Calculated properties

At the r2SCAN level, a F–Y defect pair (FO–YZr) in ordered Hf0.5Zr0.5O2 (Pc) (ordered alloy, lowest-energy configuration for each charge state) (remark: not checked against measurements) shows a trace of the relaxation volume tensor for q = -2, EF at the VBM of 10.4 Å3, an Ω_rel for q = -2 with EF at the conduction-band minimum of 6.2 Å3, a strain derivative of the defect formation energy, dE_f/dε, for biaxial tension in the (001) plane, q = -2, EF at the VBM of -82 meV/% and a strain derivative of the defect formation energy under uniaxial tension along [100], charge state -2, Fermi level at the VBM of 19 meV/%.
According to HSE06, a C–Sr defect pair (CO–SrHf) in monoclinic HfO2 (P21/c) (lowest-energy configuration for each charge state) (remark: not checked against measurements) has a trace of the relaxation volume tensor for q = -1, EF at the VBM of 16.5 Å3 and an Ω_rel for q = -1 with EF at the conduction-band minimum of 16.4 Å3.
According to HSE06, Pt on Si's site next to interstitial F in diamond cubic Si (Fd-3m) (in its lowest form at each charge) has a relaxation volume ΔV_rel of the 0 charge state of 11.3 Å3, a lower bound over defect orientations of the formation energy change per unit tensile biaxial strain in the (001) plane, defect charge 0 of -132 meV/%, a maximum dE_f/dε over defect orientations for biaxial tensile strain in the (001) plane, charge state 0 of 4 meV/%, a dE_f/dε for uniaxial stress ∥ [110] (ε > 0 in tension, q = 0, min. over orientations) of -132 meV/% and a rate of change of the formation energy with uniaxial-stress tensile strain along [110], q = 0, highest value over orientations of 10 meV/%.
According to HSE06, a S–vacancy defect pair (SO–VO) in rutile GeO2 (minimum-energy geometry along the jump path) (remark: a rival form or path lies close; not checked against measurements) has a relaxation volume ΔV_rel of the 0 charge state of 8.7 Å3.
According to r2SCAN, a Br interstitial defect (Br_i) in Ta (Im-3m) (energetically preferred site, Br with 6 neighboring Ta) (remark: rough, from a coarse k-mesh) has a relaxation volume ΔV_rel of 25.9 Å3.
At the HSE06 level, an O–Si defect pair (OAs–SiGa) in zinc-blende GaAs (F-43m) (lowest-energy configuration for each charge state) shows a relaxation volume ΔV_rel of the 0 charge state of -22.3 Å3, a lower bound over defect orientations of the formation energy change per unit tensile biaxial strain in the (001) plane, defect charge 0 of 28 meV/%, a maximum dE_f/dε over defect orientations for biaxial tensile strain in the (001) plane, charge state 0 of 289 meV/%, a dE_f/dε for uniaxial stress ∥ [110] (ε > 0 in tension, q = 0, min. over orientations) of -5 meV/% and a rate of change of the formation energy with uniaxial-stress tensile strain along [110], q = 0, highest value over orientations of 158 meV/%.
According to HSE06, Fe on Al's site in rhombohedral LaAlO3 (R-3c) (in its lowest form at each charge) (remark: rough, as the host's stress is far from linear; not checked against measurements) has a trace of the relaxation volume tensor for q = -1, EF at the VBM of 11.0 Å3 and an Ω_rel for q = -1 with EF at the conduction-band minimum of 12.5 Å3.
According to HSE06, Mn on Ga's site next to S on N's site in wurtzite GaN (P63mc) (in its lowest form at each charge) (remark: the pair may not be bound; not checked against measurements) has a trace of the relaxation volume tensor for q = +2, EF at the VBM of 12.3 Å3, an Ω_rel for q = +2 with EF at the conduction-band minimum of 24.5 Å3, a strain derivative of the defect formation energy, dE_f/dε, for biaxial tension in the (001) plane, q = +2, EF at the VBM of -322 meV/%, a strain derivative of the defect formation energy for uniaxial stress along [100] (tensile strain positive), charge state +2, EF at the VBM, minimum over defect orientations of -131 meV/% and an upper limit over orientations of the formation energy vs. tensile strain slope, uniaxial stress along [100], charge +2, Fermi energy at the valence band edge of -66 meV/%.
According to HSEsol, an As–Ga defect pair (AsSi–GaSi) in α-quartz SiO2 (lowest-energy configuration for each charge state) (remark: not checked against measurements) has a trace of the relaxation volume tensor for q = +1, EF at the VBM of 0.3 Å3 and an Ω_rel for q = +1 with EF at the conduction-band minimum of 17.0 Å3.
According to r2SCAN, a Ga monovacancy (VGa) in GaSb-I (lowest-energy configuration for each charge state) (remark: not checked against measurements) has a trace of the relaxation volume tensor for q = -2, EF at the VBM of -22.1 Å3, an Ω_rel for q = -2 with EF at the conduction-band minimum of -67.3 Å3, a strain derivative of the defect formation energy, dE_f/dε, for biaxial tension in the (001) plane, q = -2, EF at the VBM of 85 meV/%, a strain derivative of the defect formation energy for uniaxial stress along [110] (tensile strain positive), charge state -2, EF at the VBM, minimum over defect orientations of 18 meV/% and an upper limit over orientations of the formation energy vs. tensile strain slope, uniaxial stress along [110], charge -2, Fermi energy at the valence band edge of 64 meV/%.
At the HSE06 level, a Zn interstitial defect (Zn_i) in B1 MgO (minimum-energy geometry along the jump path) (remark: not checked against measurements) shows a relaxation volume ΔV_rel of the 0 charge state of 30.3 Å3.
At the DD-r²SCAN level, a Mg–Zn defect pair (MgGa–ZnGa) in monoclinic Ga2O3 (lowest-energy configuration for each charge state) (remark: not checked against measurements) shows a trace of the relaxation volume tensor for q = -1, EF at the VBM of 6.7 Å3 and an Ω_rel for q = -1 with EF at the conduction-band minimum of -0.5 Å3.